Calculated properties

[r²SCAN+D3(BJ)] MgSc₄C₂S(112̄0) slab in No. 187, 6.7 Å thick: WF = 2.88 eV
[r²SCAN+D3(BJ)-ATM] Sc4AuGa3 in P4/mmm, (110) surface, 4.7 Å film: WF = 3.84 eV
[HSE06 hybrid DFT] WRh₅(101̄0) slab in No. 189, 16.3 Å thick: WF = 4.34 eV
[HISS] Fe₂CoPtNi₂(110) slab in No. 99, 5.5 Å thick: WF = 4.43 eV
[DFT (PBEsol)] Hf₃WC₄(010) slab in No. 12, 4.8 Å thick: WF = 3.77 eV
[HSE06 hybrid DFT] Ca₃Ag₂Zn(101) slab in No. 123, 3.4 Å thick: WF = 3.04 eV
[rVV10] MnTe₂ in No. 164, 2D sheet, number of layers: 3: WF = 4.82 eV
[HSE06 hybrid DFT] Fe₁₀Si(100) slab in No. 12, 5.0 Å thick: WF = 3.96 eV
[r2SCAN meta-GGA] Sc₅SnBi₄(110) slab in No. 87, 19.8 Å thick: WF = 4.53 eV
[r2SCAN meta-GGA] Ca₄Zn₂Al(101̄1) slab in No. 166, 8.7 Å thick: WF = 2.50 eV
[HSEsol] Y₃GaSe₂(010) slab in No. 71, 5.7 Å thick (remark: doubtful): WF = 3.29 eV
[BEEF-vdW] Mg₂Rh₃In(100) slab in No. 65, 11.0 Å thick: WF = 4.55 eV
[DFT (PBEsol)] Co₂Pd₂Ni(110) slab in No. 107, 5.5 Å thick: WF = 4.97 eV
[HSE06 hybrid DFT] BaAg3In in I4mm, (100) surface, 7.5 Å film: WF = 3.43 eV
[r2SCAN meta-GGA] TiVGe(100) slab in No. 62, 9.9 Å thick (remark: doubtful: the cells may be in different spin or electronic states, so their differences needn't come from the stated change): WF = 3.21 eV
[r²SCAN+SOC] La₄AgAl(101) slab in No. 123, 10.9 Å thick: WF = 2.54 eV
[r2SCAN meta-GGA] K₂MgCoH₆(112̄0) slab in No. 164, 5.7 Å thick: WF = 2.53 eV
[HSE06 hybrid DFT] Y₃ZnGa₂(110) slab in No. 123, 5.0 Å thick: WF = 3.23 eV
[r²SCAN+rVV10] Ti₂Al(101̄0) slab in No. 194, 11.7 Å thick: WF = 4.02 eV
[HSE06 hybrid DFT] Ag₂TcI₆ in No. 148, 2D sheet, number of layers: 2: WF = 6.02 eV
[HISS] Zr₅TaZn₄(110) slab in No. 123, 9.4 Å thick: WF = 4.14 eV
[DFT (PBEsol)] TaPt₂(001) slab in No. 139, 8.4 Å thick: WF = 5.39 eV
[DFT (PBEsol)] ZrNbCGe(112̄0) slab in No. 164, 8.1 Å thick: WF = 3.59 eV
[DFT (PBEsol)] La₄Ag₃Cu(110) slab in No. 123, 7.8 Å thick: WF = 3.01 eV
[HSE06 hybrid DFT] IrSn₂, (311)-oriented slab, ≈8 Å thick, Sn → Ge substitution at the outermost Sn sites: WF = 4.69 eV
[r2SCAN meta-GGA] RhPt2Sn4 in R-3m, (10-11) surface, 10.9 Å film: WF = 4.36 eV
[r²SCAN+D3(BJ)] Hf₃NbAl₂(112̄0) slab in No. 164, 9.5 Å thick: WF = 4.38 eV
[DFT (PBEsol)] Sr₂MgZn(110) slab in No. 225, 5.6 Å thick: WF = 2.81 eV
[optB88-vdW] ScAuAg, (110)-oriented slab, ≈7 Å thick, Ag → Cu substitution at the outermost Ag sites: WF = 4.22 eV
[r²SCAN+SOC] VMo4 in C2/m, (100) surface, 6.3 Å film: WF = 4.07 eV
[HSE06 hybrid DFT] Sr₃P₂(101̄0) slab in No. 164, 4.4 Å thick: WF = 2.70 eV
[rev-vdW-DF2] HfZrNb₂Si₂(100) slab in No. 107, 5.7 Å thick: WF = 4.17 eV